## GaAl2As3 (P3m1), +1% biaxial strain in the (0001) plane
GGA-PBEsol results
E(ε) − E(0): 2.217 meV atom⁻¹
direction-averaged in-plane stress σip (positive for tension): 1.539 GPa

## ordered W0.25Mo0.75 (P2/m), +1.5% equibiaxial strain in (001)
EAM (force field) results
E(ε) − E(0): 10.46 meV atom⁻¹
direction-averaged in-plane stress σip (positive for tension): 7.002 GPa

## Au3CuSn4 (P2/m), +3% [001] uniaxial strain
PET-OMat-S (machine-learned potential) results
E(ε) − E(0): 2.983 meV atom⁻¹
uniaxial stress σ (positive in tension): 1.348 GPa

## 2H delafossite CuGaO2, +2% equibiaxial strain in (0001)
GGA-PBE results
E(ε) − E(0): 6.601 meV atom⁻¹
direction-averaged in-plane stress σip (positive for tension): 4.751 GPa

## Cu2S (Pn-3m), +3% equibiaxial strain in (001)
GGA-PBEsol results
E(ε) − E(0): 1.069 meV atom⁻¹
direction-averaged in-plane stress σip (positive for tension): 0.347 GPa

## chalcopyrite CuGaSe2, +0.75% equibiaxial strain in (001)
PET-OMat-S (machine-learned potential) results
E(ε) − E(0): 0.578 meV atom⁻¹
direction-averaged in-plane stress σip (positive for tension): 0.547 GPa

## ordered CuGa0.5Al0.5Se2 (I-4), -1% [001] uniaxial strain
MACE-MPA-0 (machine-learned potential) results
E(ε) − E(0): 0.298 meV atom⁻¹
uniaxial stress σ (positive in tension): -0.416 GPa

## Ga3As2Sb (Imm2), -0.75% equibiaxial strain in (001)
GGA-PBEsol results
E(ε) − E(0): 0.997 meV atom⁻¹
direction-averaged in-plane stress σip (positive for tension): -0.790 GPa

## NaLiSb2Se4 (Pmm2), +1% uniaxial strain along [001]
GGA-PBE results
E(ε) − E(0): 0.199 meV atom⁻¹
uniaxial stress σ (positive in tension): 0.246 GPa

## PbHfO3 (R3m), -1% equibiaxial strain in (0001)
PET-OMat-S (machine-learned potential) results
E(ε) − E(0): 2.542 meV atom⁻¹
direction-averaged in-plane stress σip (positive for tension): -2.801 GPa

## RuPd2Co3Si3 (Amm2), [001], [100] shear strain component = +2.25%
PET-OMat-S (machine-learned potential) results
E(ε) − E(0): 1.887 meV atom⁻¹
shear stress τ: 2.121 GPa

## SiC2 (P-3m1), -0.5% equibiaxial strain in (0001)
Tersoff (force field) results
E(ε) − E(0): 19.36 meV atom⁻¹
direction-averaged in-plane stress σip (positive for tension): -62.98 GPa

## TiSiO4 (P2), -2.4% [010] uniaxial strain
r²SCAN results
E(ε) − E(0): 1.664 meV atom⁻¹
uniaxial stress σ (positive in tension): -1.360 GPa

## TiO2 (P3121), +0.5% [11-20] uniaxial strain
PET-MAD-S 1.6+D3(BJ) (machine-learned potential) results
E(ε) − E(0): 0.054 meV atom⁻¹
uniaxial stress σ (positive in tension): 0.197 GPa

## RhPt (R-3m), [1-100], [11-20] shear strain component = +2.4%
PET-OMAD-S (machine-learned potential) results
E(ε) − E(0): 3.170 meV atom⁻¹
shear stress τ: 2.988 GPa

## Fe3Pt6Ni2Ag (C2/m), -1.2% equibiaxial strain in (010)
EAM (force field) results
E(ε) − E(0): 3.509 meV atom⁻¹
direction-averaged in-plane stress σip (positive for tension): -3.508 GPa

## InAlO3 (R3c), ε_biax = +2% in the (0001) plane, all other strains zero
MACE-MPA-0 (machine-learned potential) results
E(ε) − E(0): 12.19 meV atom⁻¹
direction-averaged in-plane stress σip (positive for tension): 8.924 GPa

## Mo2BC (I-4m2), ε_biax = +2% in the (001) plane, all other strains zero
GGA-PBEsol results
remark: doubtful
E(ε) − E(0): 17.25 meV atom⁻¹

## AlW2Mo3 (Pm), ε_biax = +2% in the (100) plane, all other strains zero
EAM (force field) results
E(ε) − E(0): 20.63 meV atom⁻¹
direction-averaged in-plane stress σip (positive for tension): 9.864 GPa

## Cr3Si-type Ta3Si, -3% [110] uniaxial strain
PET-OMat-S (machine-learned potential) results
E(ε) − E(0): 10.58 meV atom⁻¹
uniaxial stress σ (positive in tension): -6.873 GPa

## LiPF6 (R-3), +2% equibiaxial strain in (0001)
GGA-PBE results
E(ε) − E(0): 0.475 meV atom⁻¹
direction-averaged in-plane stress σip (positive for tension): 0.516 GPa

## RbAu (Pm-3m), ε_biax = +2.25% in the (001) plane, all other strains zero
RPBE results
E(ε) − E(0): 2.599 meV atom⁻¹
direction-averaged in-plane stress σip (positive for tension): 0.447 GPa

## ordered GaP0.6As0.4 (R3m), -0.75% equibiaxial strain in (0001)
GGA-PBE results
E(ε) − E(0): 1.395 meV atom⁻¹
direction-averaged in-plane stress σip (positive for tension): -1.278 GPa

## NbSnS4, sheet, uniaxial strain of +1.5% in the sheet plane, transverse to the shortest primitive vector, no Poisson relaxation
PET-OMat-S (machine-learned potential) results
E(ε) − E(0): 1.823 meV atom⁻¹
2D uniaxial stress σ (positive in tension): 0.984 N/m

## CaLa2TiO6 (P21/c), +0.75% [010] uniaxial strain
GGA-PBEsol results
E(ε) − E(0): 0.296 meV atom⁻¹
uniaxial stress σ (positive in tension): 1.096 GPa

## ordered Hg0.8Zn0.2Se (R3m), +1% [0001] uniaxial strain
Stillinger-Weber (force field) results
E(ε) − E(0): 0.503 meV atom⁻¹
uniaxial stress σ (positive in tension): 0.606 GPa

## GaAl2N3 (P3m1), +3% equibiaxial strain in (0001)
CHGNet 0.3.0 (machine-learned potential) results
E(ε) − E(0): 19.70 meV atom⁻¹
direction-averaged in-plane stress σip (positive for tension): 9.269 GPa

## MnP-type NiSi (Pnma), -1.5% biaxial strain in the (001) plane
GFN1-xTB (tight binding) results
remark: doubtful: it relaxed to a cell whose proportions differ from the given one's by over 8%
E(ε) − E(0): 2.452 meV atom⁻¹
direction-averaged in-plane stress σip (positive for tension): -1.660 GPa

## FeAl2O4 spinel, +1.5% equibiaxial strain in (001)
PET-OMat-S (machine-learned potential) results
E(ε) − E(0): 2.523 meV atom⁻¹
direction-averaged in-plane stress σip (positive for tension): 2.570 GPa

## FeOCl (P2/c), -0.5% uniaxial strain along [100]
LDA+U results
remark: doubtful: it includes the strain energy of another functional's geometry
E(ε) − E(0): -3.191 meV atom⁻¹

## CaMgTe2 (P3m1), +2.4% equibiaxial strain in (0001)
GGA-PBEsol results
E(ε) − E(0): 3.694 meV atom⁻¹
direction-averaged in-plane stress σip (positive for tension): 0.596 GPa

## ordered In0.5Al0.5BN2 (Pm), +2% equibiaxial strain in (010)
PET-OMat-S (machine-learned potential) results
E(ε) − E(0): 10.66 meV atom⁻¹
direction-averaged in-plane stress σip (positive for tension): 7.841 GPa